| crystal | case | method | remark | result |
|---|---|---|---|---|
| P in place of one Si atom 2.5 Å below the Si-terminated tetragonal WSi2(112) surface | - | RPBE on rescaled rev-vdW-DF2 geometries | the same calculation in rev-vdW-DF2 missed its lab check on pure metals | substitutional incorporation energy (P source: gaseous PH$_{3}$ minus 3/2 H$_{2}$, Si sink: crystalline Si) 0.23 eV; segregation energy relative to the equivalent site 4.4 Å below the surface (negative if this site is favored) -0.01 eV |
| P substituting for one Si atom at a depth of 1.9 Å in Si-terminated PtSi(011) | axes b < a < c | BEEF-vdW on rescaled rev-vdW-DF2 geometries | the same calculation in rev-vdW-DF2 missed its lab check on pure metals | substitutional incorporation energy (P source: gaseous PH$_{3}$ minus 3/2 H$_{2}$, Si sink: crystalline Si) 0.59 eV; segregation energy relative to the equivalent site 5.1 Å below the surface (negative if this site is favored) -0.17 eV |
| Br substituting for one Si atom at a depth of 4.5 Å in Si-terminated IrSi(011) | axes b < a < c | RPBE on rescaled rev-vdW-DF2 geometries | the same calculation in rev-vdW-DF2 missed its lab check on pure metals; a whole plane shifted sideways, so it may depend on the slab's size | E$_{f}$(Br_Si) vs. HBr(g) − 0.5 H$_{2}$(g) and solid Si 4.44 eV |
| Ge_Ta in Ta(110) (site depth 4.6 Å) | - | RPBE on rescaled rev-vdW-DF2 geometries | the same calculation in rev-vdW-DF2 missed its lab check on pure metals | substitutional formation energy E$_{form}$ (Ge supplied by solid germanium, Ta removed to solid tantalum) -0.28 eV |
| substitutional Zn on the Rh site 3.3 Å below the Si-terminated (011) surface of MnP-type RhSi | axes b < a < c | rev-vdW-DF2 | this method missed its lab check on pure metals | substitutional formation energy E$_{form}$ (Zn supplied by solid zinc, Rh removed to solid rhodium) 1.82 eV |
| Ta in place of one Si atom 3.5 Å below the Ni-terminated δ-Ni2Si(100) surface | axes b < a < c | rev-vdW-DF2 | this method missed its lab check on pure metals; the clean slab may be magnetic; metastable, as a structure with a displaced host atom lies lower | substitutional formation energy E$_{form}$ (Ta supplied by solid tantalum, Si removed to solid silicon) 1.57 eV |
| C in place of one Si atom in the top plane of the Co/Si-terminated CoSi2(110) surface | C relaxes off the site | RPBE on rescaled rev-vdW-DF2 geometries | the same calculation in rev-vdW-DF2 missed its lab check on pure metals | formation energy of substitutional C at the Si site with respect to CH$_{4}$(g) − 2 H$_{2}$(g) and Si(s) 3.64 eV; segregation energy relative to the equivalent site 3.8 Å below the surface (negative if this site is favored) -0.45 eV |
| single Pt-for-Si substitution in the terminating Ni/Si plane of NiSi(010) | axes b < a < c | RPBE on rescaled rev-vdW-DF2 geometries | the same calculation in rev-vdW-DF2 missed its lab check on pure metals | substitutional formation energy E$_{form}$ (Pt supplied by solid platinum, Si removed to solid silicon) 0.31 eV; segregation energy relative to the equivalent site 5.0 Å below the surface (negative if this site is favored) -1.07 eV |
| Zr_Ni in NiAl(110) (Al/Ni-terminated, site depth 0.2 Å) | - | RPBE on rescaled rev-vdW-DF2 geometries | the same calculation in rev-vdW-DF2 missed its lab check on pure metals | Zr_Ni defect formation energy (μ_Zr from solid Zr, μ_Ni from ferromagnetic bulk Ni) 0.94 eV; segregation energy relative to the equivalent site 4.2 Å below the surface (negative if this site is favored) -1.39 eV |
| Sb in place of one Si atom 4.6 Å below the Si-terminated NiSi2(111) surface | - | RPBE on rescaled rev-vdW-DF2 geometries | the same calculation in rev-vdW-DF2 missed its lab check on pure metals | substitutional incorporation energy (Sb source: gaseous SbH$_{3}$ minus 3/2 H$_{2}$, Si sink: crystalline Si) 0.73 eV |
| Ge in place of one Si atom 2.7 Å below the Si-terminated hexagonal MoSi2(10-11) surface | - | BEEF-vdW on rescaled rev-vdW-DF2 geometries | the same calculation in rev-vdW-DF2 missed its lab check on pure metals | substitutional formation energy E$_{form}$ (Ge supplied by solid germanium, Si removed to solid silicon) 0.72 eV; segregation energy relative to the equivalent site 4.5 Å below the surface (negative if this site is favored) -0.03 eV |
| substitutional As at the Ta site 4.0 Å below the Al-terminated Al$_{3}$Ta(110) surface | As relaxes off the site | rev-vdW-DF2 | this method missed its lab check on pure metals | substitutional incorporation energy (As source: gaseous AsH$_{3}$ minus 3/2 H$_{2}$, Ta sink: crystalline Ta) 1.27 eV |
| tungsten in place of an tantalum atom in amorphous Ta$_{36}$Si$_{14}$N$_{50}$ | mean over sites | r2SCAN meta-GGA | not checked against measurements; a learned potential made the glass; only 1 site gave a value | formation energy of the substitutional atom, bulk W and Ta references 1.08 eV |
| Ti_Mo in Mo(110) (site depth 4.4 Å) | - | BEEF-vdW on rescaled rev-vdW-DF2 geometries | the same calculation in rev-vdW-DF2 missed its lab check on pure metals | substitutional formation energy E$_{form}$ (Ti supplied by solid titanium, Mo removed to solid molybdenum) -0.87 eV |
| one I-for-Si substitution 0.6 Å deep in C54-type TiSi$_{2}$(111) with Si termination | axes a < b < c, I relaxes off the site | BEEF-vdW on rescaled rev-vdW-DF2 geometries | the same calculation in rev-vdW-DF2 missed its lab check on pure metals; the clean surface is partly reconstructed | E$_{f}$(I_Si) vs. HI(g) − 0.5 H$_{2}$(g) and solid Si -0.64 eV; segregation energy relative to the equivalent site 4.4 Å below the surface (negative if this site is favored) -3.57 eV |
| W_Al defect 4.4 Å beneath the Al/Ir-terminated (110) surface of IrAl | - | r2SCAN+rVV10 on rescaled rev-vdW-DF2 geometries | the same calculation in rev-vdW-DF2 missed its lab check on pure metals | substitutional formation energy E$_{form}$ (W supplied by solid tungsten, Al removed to solid aluminum) 3.61 eV |